First-principles data

1. Ba2Bi2Se5 (P-3m1), Bi_{Se}[0] defect (next to 6 Ba), 36-atom cell: PBEsol+SOC (remark: doubtful: the moment doesn't fit the electron count, so bands are partly filled on this k-mesh) M_tot per cell 0.721 μ_B, maximum site-projected spin moment 0.181 μ_B, maximum absolute m_orb over all atomic sites 0.116 μ_B
2. TiPt9Pd2 (P4/mmm), Cd substituting for Pd, 1 in 4: DFT-PBEsol density of states within about 0.4 eV of the Fermi energy 1.000 states/eV per atom
3. GeSiC (P1), As_{Ge} defect (site 3 of 4), 1 in 8: r²SCAN+SOC (remark: doubtful: it includes the strain energy of another functional's geometry) energy of substitution 0.5 eV
4. Sr3HfGe2O9 (P-3m1), Bi_{Ge} defect, 1 in 6: DFT-PBEsol M_tot per cell 0.926 μ_B, maximum site-projected spin moment 0.140 μ_B
5. Ca4GeTe3S2 (P1): TPSS average volume per atom 28 Å³ per atom
6. In9GaSn2 (P4/mmm): DFT-r2SCAN cell length a 4.932 angstrom, length of lattice vector c 12.76 angstrom
7. ordered Mg0.25Hg0.25Zn0.5Se0.25S0.75 (Cm): r²SCANh+SOC average volume per atom 23 Å³ per atom
8. CaNi4Sn6 (I-42m), (001) face, 4.7 Å film: r²SCAN+rVV10 work function 4.4 eV